Calculations on a (110) thin film of Rh-Pt-Al compound RhPt2Al3 (about 8 Å thick, with Ti for the outermost Al) with DFT-HSE06 yield a work function φ of 4.45 eV.

With vdW-DF3-opt1, we obtain for a (110)-oriented surface of Ti-Ag-Al compound Ti4AgAl5 [P4/mmm, no. 123] (8.0 Å film) a work function φ of 4.32 eV.

Calculations on a (110)-oriented surface of Y-Pt-Ag compound Y2PtAg [P4/mmm, no. 123] (7.4 Å film) with r2SCAN+SOC yield a work function φ of 3.20 eV.

With DFT-HSE06, we obtain for the (001) surface of Nb2W8Mo [C2/m] (6.8 Å film) a work function φ of 3.82 eV.

Calculations on a (100)-oriented surface of Pt-Au compound PtAu3 [I4/mmm, no. 139] (10.3 Å film) with r2SCAN+SOC yield a work function φ of 5.33 eV.

With HSEsol, we obtain for a (001) thin film of Pt-Cu compound PtCu2 (about 11 Å thick, with Ni for the outermost Cu) (remark: doubtful) a work function φ of 5.49 eV.

Calculations on a (10-10)-oriented surface of Fe-Sn compound Fe5Sn [P-3m1, no. 164] (3.5 Å film) with HISS yield a work function φ of 3.67 eV.

With HISS, we obtain for a (010) film of Pt5In (about 12 Å thick) a work function φ of 5.62 eV.

With DFT (LDA), we obtain for a (110)-oriented surface of AuSb (gold antimonide) [Fm-3m, no. 225] (10.0 Å film) a work function φ of 5.00 eV.

Calculations on a (10-10)-oriented surface of CoNiGe (cobalt nickel germanide) [P-62m, no. 189] (17.1 Å film) with DFT-HSE06 (remark: doubtful) yield a work function φ of 4.53 eV.

Calculations on a (110)-oriented surface of La-Ag compound La5Ag3 [P4/mmm, no. 123] (10.6 Å film) with vdW-DF2 yield a work function φ of 2.44 eV.

With DFT-HSE06, we obtain for a (001) thin film of Fe-Al compound Fe4Al3 (about 10 Å thick ({100} on the underlying cubic axes), with Si for the outermost Al) (remark: doubtful) a work function φ of 4.53 eV.

Calculations on a (11-20)-oriented surface of Ru-Ir compound RuIr3 [R-3m, no. 166] (4.0 Å film) with DFT-r2SCAN yield a work function φ of 4.76 eV.

Calculations on the (10-10) surface of MgSn5 [P-62m] (4.9 Å film) with BEEF-vdW yield a work function φ of 4.33 eV.

Calculations on a (10-11)-oriented surface of Ag4Sn2Se5 (silver tin selenide) [R-3m, no. 166] (7.2 Å film) with DFT-PBEsol yield a work function φ of 5.12 eV.

Calculations on a (001)-oriented surface of Ti-Rh compound TiRh2 [Pnma, no. 62] (15.6 Å film) with DFT-HSE06 yield a work function φ of 4.41 eV.

With DFT-PBEsol, we obtain for a (110)-oriented surface of In-Sn compound InSn [I41/amd, no. 141] (8.6 Å film) a work function φ of 3.93 eV.

With SOGGA, we obtain for the (001) surface of Ba2AuSe [Pmmn] (9.4 Å film) a work function φ of 2.25 eV.

Calculations on the (010) surface of Mo2Si3C5 [Imm2] (15.3 Å film) with DFT-HSE06 yield a work function φ of 5.09 eV.

Calculations on a (10-10) thin film of Ti6Bi2P (titanium bismuth phosphide) (about 12 Å thick (on the ordered crystal's own axes)) with DFT-HSE06 yield a work function φ of 3.96 eV.

With DFT-HSE06, we obtain for a (100)-oriented surface of ZrTaC2 (zirconium tantalum carbide) [P4/nmm, no. 129] (9.6 Å film) a work function φ of 3.46 eV.

Calculations on D019 trititanium aluminide (10-10) (19.7 Å film) with DFT-r2SCAN yield a work function φ of 3.36 eV.

With r2SCAN+D3(BJ), we obtain for B5As3Sb2 (100) [C2, no. 5] (3.9 Å film) (remark: doubtful) a work function φ of 4.74 eV.

Calculations on the (100) surface of ScNi2B2C [I4/mmm] (10.0 Å film) with vdW-DF3-opt2 yield a work function φ of 4.71 eV.

With DFT (LDA), we obtain for the (001) surface of PtSbAs [P213] (15.6 Å film) a work function φ of 5.15 eV.

Calculations on the (010) surface of HfPtSi2 [Pmn21] (17.1 Å film) with DFT (LDA) yield a work function φ of 4.09 eV.

Calculations on the (0001) surface of V4Mo [R-3m] (13.0 Å film) with DFT-r2SCAN yield a work function φ of 3.80 eV.

Calculations on a (110)-oriented surface of Mg-Zr-Ag compound Mg4ZrAg5 [P4/mmm, no. 123] (4.5 Å film) with r2SCAN+SOC yield a work function φ of 3.71 eV.

With DFT-PBEsol, we obtain for a (10-10)-oriented surface of Ti-Co-Au compound Ti3Co2Au3 [P-62m, no. 189] (5.9 Å film) a work function φ of 4.04 eV.

With r2SCAN+SOC, we obtain for the (110) surface of HfAs [Cmcm] (10.0 Å film) a work function φ of 4.44 eV.

Calculations on a (100)-oriented surface of Ba-Rh-Pd-Ga compound Ba2RhPdGa [P4/nmm, no. 129] (8.9 Å film) with DFT-PBEsol yield a work function φ of 2.74 eV.

With DFT (LDA), we obtain for the (11-20) surface of PtNi3Cu2Al4 [P3m1] (6.0 Å film) a work function φ of 4.71 eV.